DFT results

[HSE06@PBE] orthorhombic ordered Ge1.5Si1.5N4 (#44): calculated largest eigenvalue gap in the neighborhood of the Fermi level = 3.359 eV, calculated energy gap between occupied and unoccupied states = 3.359 eV
[MACE-MPA-0 (machine-learned potential)] trigonal MgCdZn2O4 (#156), neutral oxygen vacancy defect (next to 1 Mg and 3 Zn), 32-site supercell, all Δμ = 0 relative to the elemental phases: formation enthalpy = 4.62 eV
[r2SCAN] rhombohedral GeSb2Se2Te2 (#160), nanosheet, number of layers: 2 (remark: doubtful): work function = 6.05 eV
[r2SCAN+rVV10] hexagonal NbPBr (#187), -0.75% biaxial strain in the (0001) plane: DOS near E_F (about ±0.4 eV) = 0.505 states/eV per atom